Simulation summary

Crystal	Space group	Method	Result
F23 Mo1 Nb3 O1 Te6	P1, no. 1	DD-r²SCANH with spin-orbit coupling	theoretical band gap 3.66 eV
O4 P1 Rh1	Pnma, no. 62	r²SCAN	density 5.08 g/cm³; energy above competing phases 11 meV/atom; cohesive energy 5.07 eV/atom
C3 Ti2 W1	P-3m1, no. 164	r²SCAN	theoretical band gap 0.00 eV
As2 Cs1 O1 Ti2	I4/mcm, no. 140	r²SCAN	volume 22.5 Å³/atom